DFT results

According to RPBE on rescaled r²SCAN geometries, the F-N pair (F off-centre on a vacant Al site and interstitial N) in Al in #225 (108-site supercell, 2.74 Å apart, sharing 1 host neighbour, F beside 3 Al, N beside 4 Al) (remark: not checked against measurements; takes r2SCAN's k-mesh correction, which is too large for this functional; may include binding to the vacancy beside F; the interaction reaches far, so further shells and periodic images may matter) has an E_bind (> 0 attractive, < 0 repulsive) of 0.317 eV. According to PBEsol on rescaled r²SCAN geometries, the B-C pair (interstitial B and interstitial C) in Cu in #225 (108-site supercell, 3.87 Å apart, sharing 1 host neighbour, B beside 6 Cu, C beside 6 Cu) (remark: not checked against measurements; the lone B has another site of nearly the same energy) has an E_bind (> 0 attractive, < 0 repulsive) of 0.115 eV. According to RPBE on r²SCAN+rVV10 geometries, Ir/1H-WS2 free-standing monolayer with one S2 double vacancy, both S atoms of a column removed (one Ir atom) (remark: the same calculation in r2SCAN+rVV10 missed its lab check) has an E_sheet + E_free atom − E_sheet+atom at the most stable site of 4.32 eV, an energy of the transition state for crossing the sheet, with the free atom as zero of -1.59 eV, an energy at the most stable site relative to an adatom on the pristine sheet of -2.26 eV and an ETS for penetration vs. adatom on the pristine sheet of 0.47 eV. At the r²SCAN+rVV10 level, one Rh adatom on defective free-standing monolayer 1T-PtSe2 (one Pt vacancy) (remark: this method missed its lab check; a much deeper state that heals the lattice may be missing; a lower state that displaces an atom of the sheet isn't counted) shows an E_sheet + E_free atom − E_sheet+atom at the most stable site of 6.39 eV, a formation energy at the most stable site, referenced to bulk Rh of -0.60 eV and an energy at the most stable site relative to an adatom on the pristine sheet of -3.45 eV.